Crystal, Symmetry, Case, Functional, Result
intermediate in the aqueous cleavage of the Ge-O bond of Ge(OH)3-OSiH3 (a cluster model of SiGe's oxide) by OH⁻, -, "no further explicit waters, etchant at 1 mol/L, associative path; at this point: adduct", B3LYP-D4/C-PCM, length of the Ge–O bond to the leaving group 1.909 angstrom
W, Im-3m, "ordered alloy with Si substituting for 1 of 16 W atoms, W15Si cell in Pm-3m, no net charge, uniaxial-stress tension in [100], other stress components zero", r2SCAN, length of the most stretched W–W bond at 0% tensile strain 3.152 angstrom; length of the most stretched W–W bond at 1% tensile strain 3.183 angstrom; length of the most stretched W–W bond at 2.5% tensile strain 3.229 angstrom; length of the most stretched W–W bond at 5% tensile strain 3.304 angstrom; length of the most stretched W–W bond at 7.5% tensile strain 3.379 angstrom; length of the most stretched W–W bond at 10% tensile strain 3.456 angstrom